DFT results

HCOOH(ads) → CHOH(ads) + O(ads) on Ru(101̄5) with 0.6 nm⁻² of preadsorbed para-cymene, 1.69 nm² cell, cymene: p-cymene; r2SCAN+rVV10//rev-vdW-DF2 (remark: the same calculation in rev-vdW-DF2 missed its lab check on clean surfaces' barriers; the barrier may be far too high, as the path may not begin at the reactant's lowest pose; the search may have missed a lower arrangement of the layer); Ea of the reverse step, with the products adsorbed apart as the reference 1.52 eV
CH₃CH₂I* → CH₂CH₂I* + H* on Mo(110) precovered with 10.7 CO/nm², 1.12 nm² cell; RPBE//rev-vdW-DF2 (remark: the barrier may be too high, as the path starts above the reactants' lowest state; further bonds break past the saddle; the top lies below the separated reactants or products); Ea of the reverse step, with the products adsorbed apart as the reference -0.07 eV; saddle-point energy with respect to the gaseous reactant 3.06 eV
WSi₂(112) surface reaction SiH₂Cl₂* → SiH₂Cl* + Cl* (tetragonal structure, Si-terminated slab, 14.5 at./nm² of preadsorbed Si), 1.24 nm² cell; r2SCAN+rVV10//rev-vdW-DF2 (remark: the same calculation in rev-vdW-DF2 missed its lab check on clean surfaces' barriers; the surface itself rearranges; the layer rearranges into a lower form than its reference; the search may have missed a lower arrangement of the layer); Ea of the reverse step, with the products adsorbed apart as the reference 1.89 eV